Calculated properties

Compound & System & Functional & Remark & Energy relative to the bulk rock salt (Fm-3m) phase and free H2O at 0 K [meV per cation] \\
\hline
cubic MgO (100) slab model (rock salt, Fm-3m, 8 cation layers, no substrate) & 2×2 cell, with 1 H2O taken up on each face per 35 Å² cell & r2SCAN on r2SCAN+rVV10 geometries & not checked against measurements & 114.3 \\